Simulation summary

At the transition-state theory on rev-vdW-DF2//r²SCAN+rVV10 level, the reaction O-H* + SiMe3Cl → O-SiMe2Cl* + CH4 (first ligand exchange) on hydroxylated (101) surface of α-cristobalite SiO₂, 4.9 OH nm⁻², all single silanols (A = 1.63 nm² per surface cell) (remark: r2SCAN+rVV10 missed its lab check on barriers; a lower path may exist; other bonds change too) shows a log10 of the rate of crossing the barrier in s⁻¹ (from the gas at 1 Torr, per free site, 100 °C) of -18.2, a log10 of the rate of crossing the barrier in s⁻¹ (from the gas at 1 Torr, per free site, 200 °C) of -14.2, a log10 of the rate of crossing the barrier in s⁻¹ (from the gas at 1 Torr, per free site, 300 °C) of -11.7, a log10 of the rate of crossing the barrier in s⁻¹ (from the gas at 1 Torr, per free site, 400 °C) of -9.8, a log10 of the rate constant of crossing the barrier in s⁻¹ (from the adsorbed state, 100 °C) of -12.4 and a log10 of the rate constant of crossing the barrier in s⁻¹ (from the adsorbed state, 200 °C) of -7.2.
According to transition-state theory on rev-vdW-DF2//r²SCAN+rVV10, the etch step (*Si)SiHCl2 + HF(g) → *SiH + SiHCl2F(g) (HF breaking the last Si-Si back bond) on H-Si(111) surface with each top Si atom singly terminated (simulation cell of 1.15 nm²) (remark: r2SCAN+rVV10 missed its lab check on barriers) has a log10 of the rate of crossing the barrier in s⁻¹ (from the gas at 1 Torr, per free site, 25 °C) of -17.2, a log10 of the rate of crossing the barrier in s⁻¹ (from the gas at 1 Torr, per free site, 250 °C) of -8.7, a log10 of the rate of crossing the barrier in s⁻¹ (from the gas at 1 Torr, per free site, 600 °C) of -4.0, a log10 of the rate constant of crossing the barrier in s⁻¹ (from the adsorbed state, 25 °C) of -11.2 and a log10 of the rate constant of crossing the barrier in s⁻¹ (from the adsorbed state, 250 °C) of -1.5.